Computed values

SiH(CF3)⁺ + H + 2e⁻ channel in electron ionization of gaseous SiH2(CF3)
functional: PBE0-D3(BJ)//ωB97X-D3(BJ)
remark: not checked against measurements
thermochemical threshold energy at 0 K: 12.26 eV

gas-phase dissociative ionization e⁻ + SbH2(SiMe3) → SbH(SiMe3) + H⁺ + 2 e⁻
functional: CCSD(T)//ωB97X-D3(BJ)
remark: not checked against measurements
thermochemical threshold energy at 0 K: 16.37 eV

electron-induced loss of a singly charged bromine cation from gas-phase IrOBr4 leaving neutral IrOBr3 and 2 free electrons
functional: ωB97M-V//ωB97X-D3(BJ)
remark: not checked against measurements
thermochemical threshold energy at 0 K: 12.46 eV

electron-induced dipolar dissociation of gaseous LaCl3(PH3) into Cl⁻ and LaCl2(PH3)⁺
functional: r2SCAN-D4//ωB97X-D3(BJ)
remark: not checked against measurements
thermochemical threshold energy at 0 K: 7.16 eV

gas-phase dissociative electron attachment e⁻ + ZrMeF → ZrMe + F⁻
functional: PBE0-D3(BJ)//ωB97X-D3(BJ)
remark: not checked against measurements; a ground state's spin is unsure
thermochemical threshold energy at 0 K: 3.48 eV

gas-phase dissociative electron attachment e⁻ + RhCp(CO) → RhCp⁻ + CO
functional: PBE0-D3(BJ)//ωB97X-D3(BJ)
remark: not checked against measurements; a ground state's spin is unsure
thermochemical threshold energy at 0 K: 1.39 eV

electron-impact ion-pair formation from gas-phase Ir(OH)3 yielding Ir(OH)2⁺ and OH⁻
functional: ωB97M-V//ωB97X-D3(BJ)
remark: not checked against measurements; includes a large, rough spin-orbit shift
thermochemical threshold energy at 0 K: 10.08 eV

gas-phase DEA reaction WSF + e⁻ → WS⁻ + F
functional: PBE0-D3(BJ)//ωB97X-D3(BJ)
remark: not checked against measurements; includes a large, rough spin-orbit shift; a ground state's spin is unsure
thermochemical threshold energy at 0 K: 4.50 eV

gas-phase dissociative ionization e⁻ + AcOnBu → CH3C(O)OCH2 + nPr⁺ (rearranged) + 2 e⁻, parent molecule: butyl acetate
functional: PBE0-D3(BJ)//ωB97X-D3(BJ)
remark: a structure keeps a stray imaginary mode
thermochemical threshold energy at 0 K: 10.79 eV

electron-induced loss of a singly charged hydrogen cation from gas-phase HCOCl leaving neutral ClCO and 2 free electrons
functional: B2GP-PLYP-D3(BJ)//ωB97X-D3(BJ)
remark: not checked against measurements
thermochemical threshold energy at 0 K: 17.36 eV

gas-phase DEA reaction CrBr4 + e⁻ → CrBr3 + Br⁻
functional: CCSD(T)//ωB97X-D3(BJ)
remark: not checked against measurements; some of this molecule's thresholds have a large triples correction
thermochemical threshold energy at 0 K: -1.22 eV

gas-phase dissociative electron attachment e⁻ + Zr(SiMe3)Cl3 → Zr(SiMe3)Cl2 + Cl⁻
functional: r2SCAN-D4//ωB97X-D3(BJ)
remark: not checked against measurements
thermochemical threshold energy at 0 K: 1.73 eV

gas-phase dissociative electron attachment e⁻ + WF6(PMe3) → WF5(PMe3) + F⁻
functional: r2SCAN-D4//ωB97X-D3(BJ)
remark: not checked against measurements
thermochemical threshold energy at 0 K: 1.07 eV

gas-phase dissociative ionization e⁻ + Nb(OEt)3 → Nb(OEt)2⁺ + OEt + 2 e⁻
functional: r2SCAN-D4//ωB97X-D3(BJ)
remark: not checked against measurements; a structure keeps a stray imaginary mode
thermochemical threshold energy at 0 K: 10.25 eV

gas-phase dissociative electron attachment e⁻ + GaH2(OiPr) → GaH(OiPr)⁻ + H
functional: CCSD(T)//ωB97X-D3(BJ)
remark: not checked against measurements
thermochemical threshold energy at 0 K: 1.80 eV

electron-induced loss of a singly charged oxygen cation from gas-phase SnOI2 leaving neutral SnI2 and 2 free electrons
functional: r2SCAN-D4//ωB97X-D3(BJ)
remark: not checked against measurements
thermochemical threshold energy at 0 K: 16.40 eV

dissociative electron attachment to gas-phase CF3NF2 producing CF3⁻ and NF2, parent molecule: pentafluoromethylamine
functional: B2GP-PLYP-D3(BJ)//ωB97X-D3(BJ)
remark: not checked against measurements
thermochemical threshold energy at 0 K: 0.88 eV

gas-phase dissociative ionization e⁻ + SnMe3(NHtBu) → SnMe3 + NHtBu⁺ (rearranged) + 2 e⁻
functional: PBE0-D3(BJ)//ωB97X-D3(BJ)
remark: not checked against measurements
thermochemical threshold energy at 0 K: 7.86 eV

gas-phase dissociative ionization e⁻ + SnEtCl2 → SnEtCl⁺ + Cl + 2 e⁻
functional: r2SCAN-D4//ωB97X-D3(BJ)
remark: not checked against measurements
thermochemical threshold energy at 0 K: 10.73 eV

gas-phase dissociative electron attachment e⁻ + InMe(iPr) → InMe⁻ + iPr
functional: r2SCAN-D4//ωB97X-D3(BJ)
remark: not checked against measurements
thermochemical threshold energy at 0 K: 0.37 eV

the gas-phase ion-pair formation e⁻ + MoFCl5 → MoFCl4⁺ + Cl⁻ + e⁻
functional: r2SCAN-D4//ωB97X-D3(BJ)
remark: not checked against measurements
thermochemical threshold energy at 0 K: 7.18 eV

gas-phase dissociative electron attachment e⁻ + Rh(allyl)(CO)3 → Rh(CO)3⁻ + allyl
functional: ωB97M-V//ωB97X-D3(BJ)
remark: not checked against measurements
thermochemical threshold energy at 0 K: 0.15 eV

gas-phase DEA reaction AlH(OH)2 + e⁻ → Al(OH)2 + H⁻
functional: CCSD(T)//ωB97X-D3(BJ)
remark: not checked against measurements
thermochemical threshold energy at 0 K: 2.95 eV

gas-phase dissociative electron attachment e⁻ + AlH2(nBu) → AlH2⁻ + nBu
functional: B2GP-PLYP-D3(BJ)//ωB97X-D3(BJ)
remark: not checked against measurements
thermochemical threshold energy at 0 K: 2.32 eV

the gas-phase dissociative ionization e⁻ + Ru(CO)3(PH3) → Ru(CO)2(PH3)⁺ + CO + 2 e⁻
functional: B2GP-PLYP-D3(BJ)//ωB97X-D3(BJ)
remark: not checked against measurements
thermochemical threshold energy at 0 K: 9.08 eV

gas-phase dissociative ionization e⁻ + CH2C≡CH → C2H + CH2⁺ + 2 e⁻, parent molecule: propargyl radical
functional: PBE0-D3(BJ)//ωB97X-D3(BJ)
remark: not checked against measurements
thermochemical threshold energy at 0 K: 16.92 eV

gas-phase dissociative ionization e⁻ + MoCl5(NHMe2) → MoCl5⁺ + HNMe2 + 2 e⁻
functional: B2GP-PLYP-D3(BJ)//ωB97X-D3(BJ)
remark: not checked against measurements
thermochemical threshold energy at 0 K: 10.15 eV

dissociative (e,2e) ionization of gas-phase C3F8 to CF3⁺ and neutral C2F5, parent molecule: octafluoropropane
functional: PBE0-D3(BJ)//ωB97X-D3(BJ)
thermochemical threshold energy at 0 K: 12.76 eV

the gas-phase dissociative ionization e⁻ + SnCl2(OtBu) → SnCl2 + OtBu⁺ (rearranged) + 2 e⁻
functional: r2SCAN-D4//ωB97X-D3(BJ)
remark: not checked against measurements
thermochemical threshold energy at 0 K: 7.38 eV

the gas-phase dissociative electron attachment e⁻ + Ru(CO)3(tBu-dad) → Ru(CO)3⁻ + tBu-dad, tBu-dad: 1,4-di-tert-butyl-1,4-diazabutadiene
functional: ωB97M-V//ωB97X-D3(BJ)
remark: not checked against measurements
thermochemical threshold energy at 0 K: 0.86 eV

gas-phase dissociative ionization e⁻ + IrCp(SMe2) → Ir(SMe2)⁺ + Cp + 2 e⁻
functional: r2SCAN-D4//ωB97X-D3(BJ)
remark: not checked against measurements; a ground state's spin is unsure
thermochemical threshold energy at 0 K: 10.36 eV

gas-phase DEA reaction CF2ClBr + e⁻ → CF2Cl⁻ + Br
functional: CCSD(T)//ωB97X-D3(BJ)
remark: not checked against measurements
thermochemical threshold energy at 0 K: 0.70 eV